Compound	Space group	Functional	Result
orthorhombic K2ZnSn	Cmcm	r2SCAN meta-GGA	electrons per atom (filled shells, K 3p) 6.0; band centre from the valence band top (filled shells, K 3p) -15.35 eV; electrons per atom (filled shells, Zn 3d) 10; band centre from the valence band top (filled shells, Zn 3d) -7.23 eV; electrons per atom (filled shells, Sn 5s) 1.7; band centre from the valence band top (filled shells, Sn 5s) -6.62 eV
hexagonal Rb6ScSe4	P63mc	r2SCAN+rVV10	states at the Fermi level 0.14 per eV per atom
NbRuB3	Cmcm	r2SCAN meta-GGA	quadrupole coupling size (Ru) 51.9 MHz; highest NQR line (Ru) 14.0 MHz
rhombohedral Rb2GeTeO6	R3	r2SCAN shifted to the HSE06 gap	refractive index at long wavelengths 1.76; electronic permittivity 3.08; refractive index at 589 nm 1.78; birefringence at long wavelengths 0.032; birefringence at 589 nm 0.036; Abbe number 44